Ag2Au2CuSn (R3m, no. 160) was studied in r2SCAN, where its density of states N(E) averaged over approximately E_F ± 0.2 eV equals 0.343 states/eV per atom.